GeSi7 in P-43m, interstitial Li / r2SCAN meta-GGA / interstitial lithium binding energy: -0.29 eV / single-Li insertion potential: -0.29 V / change in cell volume induced by one extra lithium atom: 4.1 Å3 / change in the cell's net magnetic moment due to a single lithium interstitial: 0.00 μB
Hf2NbC2 in C2/c / r2SCAN meta-GGA / modulus of elasticity in shear: 132 GPa / Young's modulus: 323 GPa
γ-BeLi$_2$SiO$_4$ / DD-RSH-CAM / offset of the lowest direct gap above the band gap calculated with DD-RSH-CAM: 0.00 eV
TaMg$_2$N$_3$ in Immm, #71 / a learned potential, on a structure that the potential relaxed and DFT didn't / mean atomic volume of the structure optimised with a machine-learned potential and not with DFT: 10.21 Å3/atom / MLIP formation energy (MLIP-relaxed structure, no DFT relaxation): -1.211 eV/atom / machine-learned force field energy above the hull of competing phases (MLFF-optimised geometry, not optimised by DFT): 24 meV atom⁻¹
Zn$_5$Se$_4$S in I-4, #82 / G₀W₀@r²SCAN (with r²SCAN's spin-orbit coupling added) / calculated smallest direct gap from G0W0 with spin-orbit coupling: 2.74 eV / calculated E$_g$,dir − E$_g$ (G0W0+SOC): 0.00 eV
tetragonal BiLaOS$_2$ / r²SCAN+rVV10 / V/N: 22.7 Å3/atom
As$_2$Te$_2$Se in R-3m, #166 / r²SCAN+rVV10 / calculated band gap E$_g$: 0.59 eV; vs measured: As2Te2Se (amorphous): optical gap = 1.2 eV (absorption gap extrapolated to 0 K)
Sc6IrAg5 in Cmmm, (110) surface / r2SCAN meta-GGA / work function: 3.28 eV